When Ni4TiS4 in I-42m is calculated with HSE, the formation energy is -0.55 eV/atom. When KClF6 in R-3m (+1.6% biaxial strain in the (11-20) plane) is calculated with vdW-DF3-opt1, the calculated smallest direct gap is 3.471 eV. When monoclinic CaGe2O5 (at 8 GPa) is calculated with HSE, the calculated smallest direct gap is 5.127 eV and the median energy of the optical transitions is 12.55 eV. When W2S3Se in P3m1 is calculated with r2SCAN+D3(BJ), the density is 7.995 g/cm³, the mean distance to the nearest neighbour is 2.428 Å, the lattice constant a is 3.204 Å, the lattice constant c is 12.68 Å and the mean distance from the W site to its 6 nearest neighbours is 2.437 Å. When Sc5Ge3 in P6_3/mcm (-3% biaxial strain in the (0001) plane) is calculated with r2SCAN+SOC (remark: doubtful: the average over energy may be far from the value at the Fermi level itself, and can even change the other way), the density of states within about 0.4 eV of the Fermi level is 0.529 states/eV per atom. When Mo4Rh8Co3Ni in Cm (+1% biaxial strain in the (010) plane) is calculated with GGA-PBEsol, the density of states within about 0.4 eV of the Fermi level is 0.841 states/eV per atom, the spin polarisation near the Fermi level is -3.52 %, the largest spin moment on one atom is 0.747 μB, the energy relative to the unstrained cell is 4.180 meV/atom and the mean in-plane stress, positive in tension is 5.066 GPa. When Pt2GeSi2 in P6_3/mmc (on the lattice of Pt2SnSi2) is calculated with BEEF-vdW, the density of states within about 0.2 eV of the Fermi level is 0.426 states/eV per atom. We ran r²SCAN on Mo2VC2 in R-3m and found that its volume is 11.0 Å³/atom. When D019 Co3W (+1.6% biaxial strain in the (10-10) plane) is calculated with LDA (remark: doubtful: the smearing may have much effect on the result), the largest spin moment on one atom is 0.000 μB. When Co6HfGe6 in P6/mmm is calculated with GGA-PBEsol, the density of states within about 0.4 eV of the Fermi level is 0.696 states/eV per atom. We ran GGA-PBEsol on Ag2Mg2Sr3Sb4 in P-3m1 (on the lattice of Sr3Mg2Ag2As4) and found that its bulk modulus is 86 GPa. We ran HSE on Co2TaSc2 in Cmmm and found that its density of states within about 0.2 eV of the Fermi level is 0.530 states/eV per atom. When Ni3Co2Fe2 in Cmmm is calculated with HSE, the calculated band gap is 0.00 eV. We ran r²SCAN on Ni5Lu in P6/mmm (+1% uniaxial strain along [0001]) and found that its magnetic moment is 0.31 μB/atom. We ran r2SCAN+rVV10 on Ti2SiPTe2 in P-4m2 and found that its density of states within about 0.2 eV of the Fermi level is 0.308 states/eV per atom. When A7 P in R-3m (+1% uniaxial strain along [1-100]) is calculated with r²SCAN, the density of states within about 0.2 eV of the Fermi level is 0.131 states/eV per atom.